## NbMnPt6 in No. 123
DFT (r2SCAN) results
average Bader charge of Nb: 1.76 e
average Bader charge of Mn: 1.10 e
average Bader charge of Pt: -0.48 e